First-principles data

Calculations on an O vacancy (charge +1; the missing O was bonded to 3 Ga; nearest metals Ga at 1.9 Å, Ga at 2.2 Å, Ga at 3.1 Å, Ga at 3.1 Å and Ga at 3.2 Å) in amorphous-phase Ga$_{2}$O$_{3}$ with HSE06 on r2SCAN geometries (remark: not checked against measurements; a learned potential made the glass; this form is never the stable one in HSE06) yield a standard deviation of the complete electron paramagnetic resonance line shape from hyperfine coupling to indium, gallium and hydrogen nuclei of 50.9 mT, an rms width of the whole ESR spectrum from In, Ga and H hyperfine coupling with the dominant nucleus omitted of 31.9 mT and a fractional spin participation ratio in a supercell of approximately 180 atoms of 0.048.
With hybrid DFT (HSE06), we obtain for Ga on Hf's site near the interface of amorphous HfO2 on amorphous InGaZnO4 (2.0 Å into the amorphous HfO2 from interface 2, at a site bonded to 6 O) (remark: one site in one model; this method missed its lab check) an isotropic hyperfine coupling constant A$_{iso}$ of the 17O nucleus with the most spin density, charge state 0 of -50.6 MHz.
With RPBE on r2SCAN geometries, we obtain for Rh diffusion via vacancies in TiAlN$_{2}$ (I4$_{1}$/amd, #141) (atomically ordered alloy, impurity substituting for nitrogen and paired with a vacant nitrogen site) (remark: not checked against measurements; activation energies built on it missed their lab check) a barrier to long-range 3D migration of 3.32 eV and a highest saddle-point energy for solute jumps, relative to the most stable solute–vacancy pair of 0.84 eV.
Calculations on Hf$_{\mathrm{Si}}$-Al$_{\mathrm{Si}}$ in α-quartz SiO$_{2}$ (P3$_{2}$21, #154) (charge 0, spin 1/2, about C1 symmetry, nucleus: Al with 4 O at 1.68 to 1.79 Å, part of the defect, 1.79 Å from the atom with the most spin) with r2SCAN on HSE06 geometries (remark: HSE06, which gave the structure, may spread the hole too far; the isotropic part lacks core polarization) yield an isotropic component of the aluminum-27 hyperfine interaction of -27.7 MHz and an axial part b of the aluminum-27 hyperfine interaction (A∥ = A$_{iso}$ + 2b) of 0.50 MHz.
With HSE06 on r2SCAN geometries, we obtain for an O atom (bonded to 2 In and 2 Zn; 3.28 Å from the defect) at an O vacancy with one H 2.5 Å away (charge -1; as H on metal; the missing O was bonded to 1 In and 3 Zn; the metals nearest to the vacant site are Zn at 1.5 Å, Zn at 1.7 Å, In at 2.1 Å, Zn at 2.1 Å and Zn at 3.1 Å) in In-Zn-O in the amorphous phase (In:Zn at. ratio 1:3) (remark: such values missed their lab check; a learned potential made the glass; it may ionize in a larger cell; metals trap two of the electrons, and in HSE06 such forms are almost never as stable as charge +1) a ¹⁷O quadrupole coupling constant (C_Q) of -3.39 MHz.
With binary-encounter-Bethe (BEB) theory on G0W0 levels//ωB97X-D3(BJ), we obtain for gaseous ZnMe(GeH3) (name: (germyl)(methyl)zinc) (remark: not checked against measurements) an electron energy E$_{max}$ at peak ionization cross section of 67 eV.
With r2SCAN+rVV10, we obtain for WSe2 (P63/mmc) (2H polytype, in tension along [10-10], other stresses relaxed) a lateral strain ε$_{lat}$ normal to the plane containing the load axis and [$\bar{1}$2$\bar{1}$0] at 1% longitudinal tensile strain of -0.1 %, a lateral strain ε$_{lat}$ normal to the plane containing the load axis and [$\bar{1}$2$\bar{1}$0] at 2.5% longitudinal tensile strain of -0.4 %, a lateral strain ε$_{lat}$ normal to the plane containing the load axis and [$\bar{1}$2$\bar{1}$0] at 5% longitudinal tensile strain of -0.9 %, a lateral strain ε$_{lat}$ normal to the plane containing the load axis and [$\bar{1}$2$\bar{1}$0] at 7.5% longitudinal tensile strain of -1.5 %, a lateral strain ε$_{lat}$ normal to the plane containing the load axis and [$\bar{1}$2$\bar{1}$0] at 10% longitudinal tensile strain of -2.0 % and a lateral strain ε$_{lat}$ normal to the plane containing the load axis and [$\bar{1}$2$\bar{1}$0] at 12.5% longitudinal tensile strain of -2.5 %.
Calculations on an O atom (bonded to 4 In; 3.24 Å from the defect) at an O vacancy with one H 2.5 Å away (charge -1; as H on metal; the missing O was bonded to 3 In; the metals nearest to the vacant site are In at 1.6 Å, In at 1.9 Å, In at 2.2 Å, Ga at 3.2 Å and In at 3.5 Å) in In-Ga-O in the amorphous phase (In:Ga at. ratio 1:1) with DFT (r2SCAN) (remark: not checked against measurements; a learned potential made the glass; metals trap two of the electrons, and in HSE06 such forms are almost never as stable as charge +1; without the cell's charged background, about 0.2 eV higher per unit of positive charge; with the core hole its sign may differ) yield an O 1s BE shift (initial state only) vs. mean O BE of the defect-free film of 0.10 eV and an initial-state contribution to the O 1s binding energy shift, referenced to the same atom with no defect present of 0.04 eV.
With r2SCAN+rVV10, we obtain for the reaction Te-O + NH3 → Te-NH2 + H-O of one molecule with one Te-O bond in vitreous TeO$_{2}$ (for one 2.12 Å bond taken because it yields a low product, with the molecule placed alongside but not yet reacted, the attacked Te being bonded to 4 O and the leaving O to 2 Te at an angle of 141° to that bond) (remark: a learned potential made the glass; other bonds change too) a Bader effective charge of the Te being attacked of 2.37 e, an AIM charge on the departing oxygen atom of -1.16 e, a Bader charge of the nitrogen from the molecule of -1.27 e and an AIM charge on the hydrogen atom being transferred of 0.42 e.
Calculations on an O atom (bonded to 3 In; 2.59 Å from the defect) at an O vacancy holding two H (charge 0; as two H on metals; the missing O was bonded to 3 In and 1 Zn; nearest metals In at 2.0 Å, Zn at 2.1 Å, In at 2.2 Å, In at 2.3 Å and Zn at 3.6 Å) in amorphous indium gallium zinc oxide with an atomic ratio of In:Ga:Zn = 2:1:2 with LAK on r2SCAN geometries (remark: such values missed their lab check; a learned potential made the glass) yield a ¹⁷O quadrupole coupling constant (C_Q) of 3.86 MHz.
Calculations on a single Al adatom on uncoated MgO(100) with r2SCAN+rVV10 (remark: this method missed its lab check on metal adatoms) yield a ΔE$_{ads}$ from the free atom (negative = exothermic) of -1.474 eV.
With PW6B95-D3(BJ)//ωB97X-D3(BJ), we obtain for the entrance-channel complex of the gas-phase WO$_{2}$Cl$_{2}$ + GeH$_{3}$ → WO$_{2}$Cl + GeH$_{3}$Cl abstraction (spin-1/2 state) (remark: not checked against measurements; strong spin-orbit coupling is left out) a H$_{rel}$ (298 K, separated reactants as zero) of -26.2 kJ mol⁻¹.
With r2SCAN on r2SCAN+rVV10 geometries, we obtain for one N2 molecule in vitreous LaAlO$_{3}$ (most stable site in a single supercell, center 1.9 Å from the nearest unperturbed host atom, shortest guest–host distance d(N–O) = 2.63 Å) (remark: not checked against measurements; a learned potential made the glass; bonds of the glass change) a binding energy of the dissolved species in the host (free gas as zero, negative if bound) of 0.93 eV.
With RPBE-D3//r2SCAN+rVV10, we obtain for acetic acid adsorbed on bare amorphous HfO2 (associative (non-dissociative) adsorption at 0.84 nm⁻²) (remark: not checked against measurements; one small patch, and a learned potential made the glass; at best metastable, as a reacted form is lower in r2SCAN+rVV10) an adsorption energy, defined as E(adsorbate/surface) − E(surface) − E(free adsorbate) of -1.46 eV.
Calculations on Sb diffusion via vacancies in TiC (Fm$\bar{3}$m, #225) (substitutional on the Ti site, paired with V_Ti) with PBEsol on r2SCAN geometries (remark: not checked against measurements) yield a vacancy–solute binding energy, positive for attraction of 1.66 eV.
With harmonic transition-state theory on rev-vdW-DF2, we obtain for the decomposition of SiHCl$_{3}$* to SiCl$_{3}$* + H* over silicon-terminated NiSi$_{2}$(111) with preadsorbed chlorine (8.7 atoms/nm²) (surface cell area 1.15 nm²) (remark: this method missed its lab check on clean surfaces' barriers; the surface itself rearranges; the barrier may be too high, as the path starts above the reactants' lowest state; the layer rearranges into a higher form than its reference, and a lower one may exist; may be too fast, as any rise to the separated fragments isn't counted) a log10 of the forward rate constant in s⁻¹ at 200 °C of -14.5, a log10 of the forward rate constant in s⁻¹ at 300 °C of -9.8 and a log10 of the forward rate constant in s⁻¹ at 400 °C of -6.4.
With rev-vdW-DF2, we obtain for NH2NH adsorbed on Ru(10-15) precovered with 2.4 Me-amd per nm² (1.69 nm² cell, Me-amd: N,N'-dimethylacetamidinate) (remark: this method missed its lab check on clean surfaces) a formation energy relative to NH$_{3}$(g) and H$_{2}$(g) of 0.71 eV.
Calculations on the reaction Si-Si + HCl → Si-Cl + H-Si of one molecule with one Si-Si bond in a-SiOₓ (x = 1.5, Si$_{44}$O$_{66}$ model) (one 2.42 Å bond taken for a low-energy product, attacked Si (2 O and 2 Si neighbours) and leaving Si (2 O and 2 Si neighbours at 102°, 111° and 117° to the bond)) with transition-state theory on r2SCAN+rVV10 (remark: not checked against measurements; the glass is a bond-switching model; other bonds change too; the highest of 3 saddles; no tunnelling or back reaction) yield a common logarithm of the preexponential factor A in s⁻¹ (T = 25 °C, zero-point contribution included) of 12.1, a lg k at 400 °C (rate constant k in s⁻¹, reactant molecule already beside the bond) of -0.6, a log10(r/s⁻¹) for the per-bond rate r at 400 °C and an equilibrium gas pressure of 1 bar of -6.3, a common logarithm of the preexponential factor A in s⁻¹ (T = 400 °C, zero-point contribution included) of 12.0, a lg k at 900 °C (rate constant k in s⁻¹, reactant molecule already beside the bond) of 4.7 and a log10(r/s⁻¹) for the per-bond rate r at 900 °C and an equilibrium gas pressure of 1 bar of -1.4.
With HSE06 ΔSCF on r2SCAN geometries, we obtain for Sc$_{\mathrm{Zr}}$-Sc$_{\mathrm{Zr}}$ in monoclinic ZrO$_{2}$ (P2$_{1}$/c, #14) (charge 0, atom: Sc with 7 O at 2.08 to 2.31 Å, part of the defect) (remark: such values missed their lab check, which had only other elements) a Sc 2p core-level shift with respect to Sc_Zr in the -1 charge state of 0.33 eV.
With hybrid DFT (HSE06), we obtain for the Mn$_{\mathrm{Al}}$ defect in corundum (Al$_{2}$O$_{3}$) (charge +1, spin 3/2, about C3 symmetry, nucleus: Al with 6 O at 1.85 to 1.96 Å, 3.28 Å from the atom with the most spin, mean of 3 alike) a Voronoi spin population of the atom of 0.003 electrons, a N$_{s}$↑ − N$_{s}$↓ in the atom's PAW sphere of 0.001 electrons, a p-orbital spin population in the atom's PAW sphere of 0.001 electrons and a d-projected spin magnetization within the atom's PAW sphere of 0.001 electrons.
Calculations on SiH$_{3}$N(CH$_{3}$)$_{2}$(ads) → SiH$_{2}$N(CH$_{3}$)$_{2}$(ads) + H(ads) on Si-terminated IrSi(011), axes b < a < c, at an Ir precoverage of 19.1 nm⁻² (surface cell area 1.57 nm²) with RPBE//rev-vdW-DF2 (remark: the saddle is mainly another motion than the bond's breaking) yield an apparent activation energy relative to the gas-phase reactant of -0.41 eV.
Calculations on tetragonal (P42/nmc) Hf0.5Zr0.5O2 with Ge on 3.12% of the cation sites and Ce on 3.12% of the cation sites (stress-free, one quasi-random Hf15Zr15GeCeO64 cell) with DFT (PBEsol) (remark: not checked against measurements) yield a tr(ε$_{∞}$)/3 of 5.45.
Calculations on V$_{\mathrm{Zr}}$-W$_{\mathrm{Hf}}$ in ordered Hf$_{0.5}$Zr$_{0.5}$O$_{2}$ (Pc, #7) (polar orthorhombic phase, Hf and Zr in alternate (001) planes, charge -1, spin 1/2, about C1 symmetry, nucleus: Hf with 7 O at 2.01 to 2.29 Å, 2.12 Å from the atom with the most spin) with PBEsol on HSE06 geometries (remark: this charge is never the stable one) yield a Voronoi spin population of the atom of -0.007 electrons.
Calculations on a Zn atom (bonded to 3 O; 3.98 Å from the defect) at interstitial H (charge -1; as H on metal; nearest metals In at 1.7 Å, Zn at 1.8 Å, In at 2.1 Å, In at 3.3 Å and In at 3.4 Å) in In-Zn-O in the amorphous phase (In:Zn at. ratio 2:1) with HSE06 on r2SCAN geometries (remark: such values missed their lab check; a learned potential made the glass; usually not the lowest form at this charge) yield a ⁶⁷Zn quadrupole coupling constant (C_Q) of 51.4 MHz.